HfO₂ in Pca2₁, yttrium-on-hafnium substitution neighboring the oxygen vacancy (Y_Hf–V_O), charge +2, spin 1/2, on the O site with 3 Hf at a mean 2.10 Å, about C1 symmetry | DD-PBE0 on HSE06 geometries (remark: the electron may be partly the host's own) | total hafnium spin population -0.03 electrons | total oxygen spin population 1.03 electrons | total yttrium spin population 0.00 electrons
ZrHfO₄ in Pc, magnesium-on-hafnium substitution neighboring the oxygen vacancy (Mg_Hf–V_O), polar orthorhombic phase, Hf and Zr in alternate (001) planes, charge -1, spin 1/2, on the O site with 2 Hf and 1 Zr at a mean 2.11 Å, about C1 symmetry | r2SCAN on HSE06 geometries | total hafnium spin population 0.20 electrons | total magnesium spin population 0.11 electrons | total oxygen spin population 0.36 electrons | total zirconium spin population 0.34 electrons